Simulation summary

DFT-PBEsol run on Zr6RhSn in Pm-3, no. 200, neutral Va_Rh, 32-site supercell, all Δμ = 0 relative to the elemental phases finished: defect formation enthalpy ΔHf = 3.79 eV
MGGAC run on HfZrSSe3 in P3m1, no. 156, neutral Va_S (next to 3 Zr), periodic cell with 48 atoms (remark: doubtful: the moment doesn't fit the electron count, so bands are partly filled on this k-mesh) finished: total magnetic moment per cell = 1.866 μ_B, highest spin moment of any atom = 0.257 μ_B
DFT-PBEsol run on iron monoaluminide (FeAl) in Imma, no. 74, neutral Va_Al, periodic cell with 36 atoms finished: DOS within ~0.4 eV of EF = 0.835 states/eV per atom, electron spin polarization in an energy window around EF = -29.31 %, total magnetic moment per cell = 31.81 μ_B, highest spin moment of any atom = 2.146 μ_B
DFT-r2SCAN run on Sc4GaAl2N7 in Cm, no. 8, neutral Va_Sc (site 1 of 4), periodic cell with 28 atoms (remark: doubtful: the moment doesn't fit the electron count, so bands are partly filled on this k-mesh) finished: calculated largest energy gap near the Fermi level = 1.379 eV, calculated energy gap between occupied and unoccupied states = 0.000 eV
r²SCAN+rVV10 run on AgCd2GaS4 in Pmn21, Ni substituting for Ga, 1 in 4 (remark: doubtful: it includes the strain energy of another functional's geometry) finished: ΔE_sub = 2.21 eV
DFT-r2SCAN run on Cs5H4Br in C2/m, (100) surface, 13.2 Å film finished: conduction band minimum below the vacuum level = 0.34 eV
SOGGA11 run on MnGaGe in P4/nmm, no. 129 finished: DOS within ~0.4 eV of EF = 0.619 states/eV per atom, electron spin polarization in an energy window around EF = -44.94 %, highest spin moment of any atom = 1.634 μ_B; vs lab value: ordered moment 1.66 μB (Cu2Sb type, for Mn, M(I) site)
DFT-PBEsol run on RuNiSi in Pnma finished: V/N = 11.8 Å^3/atom
HSEsol run on Al2Si2O7, (010) film, about 12 Å thick (on the ordered crystal's own axes) finished: conduction band minimum below the vacuum level = 2.44 eV
MACE-MPA-0 (machine-learned potential) run on LaRhNiSi2 (100) in I-4m2, no. 119, 8.1 Å thick layer finished: surface energy = 1.26 J m⁻²
r²SCAN+D3(BJ) run on Mo4ReS8Se2 in Cm, no. 8, isolated sheet, number of layers: 1 finished: avg. NN distance rNN = 2.403 Å, thickness d from the bottommost to the topmost atom = 3.283 Å, unit-cell parameter a = 5.573 Å, unit cell dimension b = 16.10 Å
DFT-r2SCAN run on W2Mo, (101) film, about 12 Å thick ({310} on the underlying cubic axes) finished: E_vac − EF = 4.09 eV
TM run on MgZn6Se7 in R3m, neutral Se vacancy (site 6 of 7), 42-atom cell, from the pure elements (remark: doubtful: it includes the strain energy of another functional's geometry) finished: defect formation enthalpy ΔHf = 3.56 eV
r²SCAN+D3(BJ)-ATM run on TiNbWAl in P4mm, (110) surface, 6.9 Å film finished: calculated band gap Eg = 0.00 eV
r²SCAN+SOC run on Ba2CaBiO6 in R-3, no. 148, Na_Ca, substituted fraction x = 1/4 finished: ΔE_sub = 5.41 eV
DFT-r2SCAN run on TiSnPt2Se8 in P3m1, no. 156, neutral Va_Se (site 1 of 8), periodic cell with 36 atoms finished: DOS within ~0.4 eV of EF = 0.279 states/eV per atom